Computed values

Q: What does hybrid DFT (HSE06) give for Ca2CdSO6 in R-3?
A: The calculated smallest direct gap is 4.126 eV, the hole mass (harmonic mean over directions) is 2.384 m_e, the shear modulus (Hill average) is 43.85 GPa, the Young's modulus (Hill average) is 119.6 GPa, the Poisson's ratio (Hill average) is 0.363 and the longitudinal speed of sound in a polycrystal is 6.527 km/s.

Q: What does mBJ give for Hg2MgTe3 in Imm2, #44 (at 4 GPa)?
A: The calculated smallest direct gap is 1.189 eV.

Q: What does hybrid DFT (HSE06) give for WKCsO2F4 in Cm, #8 (biaxial ε_∥ = +3%, (001) plane)?
A: The calculated smallest direct gap is 4.780 eV.

Task: estimate the hybrid DFT (HSE06) result for Ga2Al2As3Sb in Fmm2.
Answer: calculated smallest direct gap 1.466 eV

Q: What does PBE0+SOC give for GaAl6As5Bi2 in R3m, #160 (remark: doubtful: the k-points may have missed a band edge, or a crossing of bands)?
A: The calculated smallest direct gap is 0.428 eV.

Task: estimate the HSEsol+SOC result for MgCdPb2As4 in I-4 (on the lattice of MgCdPb2P4) (remark: doubtful: the gap is so narrow that the bands may be crossed or inverted).
Answer: calculated smallest direct gap 0.131 eV

Task: estimate the DD-PBE0 result for PbSr2S4 in P21/m, #11.
Answer: calculated smallest direct gap 2.379 eV

Q: What does HSE03 give for Al2BAs3 in Imm2, #44 (biaxial ε_∥ = +1%, (100) plane)?
A: The calculated smallest direct gap is 1.554 eV, the energy relative to the unstrained cell is 2.632 meV/atom and the mean in-plane stress, positive in tension is 2.145 GPa.

Q: What does hybrid DFT (HSE06) give for Ga3AlRb4Si2Ge2 in Imm2, #44 (ε_[001] = +0.8%, uniaxial) (remark: doubtful: the k-mesh, or the interpolation on it, may be too coarse)?
A: The calculated smallest direct gap is 0.627 eV.

Q: What does hybrid DFT (HSE06) give for Ba2SrWO6 in I4/m?
A: The calculated smallest direct gap is 4.419 eV.

Q: What does hybrid DFT (HSE06) give for Si2GeSn in R3m, #160?
A: The calculated smallest direct gap is 0.616 eV.

Task: estimate the hybrid DFT (HSE06) result for LaAuO2 in R-3m (at 12 GPa).
Answer: calculated smallest direct gap 3.647 eV

In the lab, unstrained SrO (NaCl type, Fm-3m) shows a smallest direct gap of 5.79 eV (single crystal, 2 K, direct gap at X point).
Task: estimate the Hartree-Fock result for rock-salt strontium oxide (ε_[001] = +2.25%, uniaxial).
Answer: calculated smallest direct gap 12.90 eV

Task: estimate the DFT (r2SCAN) result for Zn2SrF6 in P-31m, #162 (ε_[1-100] = -1%, uniaxial).
Answer: calculated smallest direct gap 5.565 eV

Task: estimate the M06 result for ZrAs2O6F2 in P-3m1, #164 (lattice fixed to that of ZrP2O6F2).
Answer: calculated smallest direct gap 7.073 eV

Q: What does DFT (r2SCAN) give for PbSiO4 in P2221?
A: The calculated smallest direct gap is 1.860 eV.

Task: estimate the hybrid DFT (HSE06) result for Sr3BaO4 in Cmmm, #65.
Answer: calculated smallest direct gap 4.184 eV

Task: estimate the r²SCAN+rVV10 result for ZrMnCoGe in F-43m.
Answer: calculated smallest direct gap 0.523 eV

Task: estimate the vdW-DF-C09 result for ScHgRbF6 in P312, #149 (ε_[11-20] = +1.2%, uniaxial).
Answer: calculated smallest direct gap 3.656 eV

Task: estimate the HSEsol result for Al5Sb3As2 in Cm (+0.75% biaxial strain in the (001) plane).
Answer: calculated smallest direct gap 1.914 eV

Q: What does HSE12+SOC give for Zn3Hg2S2Te3 in Imm2, #44 (ε_[100] = -1%, uniaxial)?
A: The calculated smallest direct gap is 0.779 eV, the energy relative to the unstrained cell is 0.537 meV/atom and the uniaxial stress, positive in tension is -0.634 GPa.

Q: What does LDA+SOC give for InKMg2S4 in I-42m, #121 (lattice fixed to that of Mg2AgInS4)?
A: The calculated smallest direct gap is 2.496 eV.

Task: estimate the RS-DDH result for Sr2LiNa3O4 in Cm, #8 (biaxial ε_∥ = +1%, (100) plane).
Answer: calculated smallest direct gap 5.646 eV

Task: estimate the hybrid DFT (HSE06) result for PtBaTe6 in P-1, #2.
Answer: calculated smallest direct gap 1.098 eV